First-principles data

Ga vacancy with 2 extra H atoms near the Al2O3/GaN(0001) interface, distance from interface 1 0.8 Å, within GaN, (0001) Ga-face in contact with Al2O3
functional: HISS
remark: one site in one model; a metastable level in HSE06; a broken-symmetry spin state; the same calculation in HSE06 missed its lab check
thermodynamic charge transition level ε(+1/0) referenced to the GaN valence band maximum: 0.72 eV

interstitial O near the Al2SiO5/GaN(0001) interface, 5.4 Å into the GaN from interface 2, the N face, (000-1), of GaN against Al2SiO5, bonded to 4 Ga at charge +2, bonded to 3 Ga at charge -2
functional: DFT-HSE06
remark: one site in one model; a metastable level; this method missed its lab check
thermodynamic charge transition level ε(-1/-2) referenced to the GaN valence band maximum: 2.14 eV
EC − Et (-1/-2, GaN): 1.07 eV
Et − Ev (-1/-2), a-Al2SiO5: 3.09 eV
Ec − E(-1/-2), amorphous Al2SiO5: 2.63 eV

Fe on Ga's site near the interface of SiO2 on the polar faces of GaN, 3.2 Å into the GaN from interface 1, the Ga face, (0001), of GaN against SiO2
functional: TASK
remark: one site in one model; one charge is only metastable
thermodynamic charge transition level ε(+1/0) referenced to the GaN valence band maximum: -0.24 eV

an N dangling bond (backed by three Ga) with added F near the interface of Si3N4 on the polar faces of GaN, 1.1 Å into the GaN from interface 2, the N face, (000-1), of GaN against Si3N4
functional: DFT-r2SCAN
remark: one site in one model; a lower structure may be missing; the passivant doesn't stay bonded at the defect; the defect moves or rebonds away from this site; its depth differs with its charge; the same calculation in HSE06 missed its lab check
thermodynamic charge transition level ε(-1/-2) referenced to the GaN valence band maximum: 1.21 eV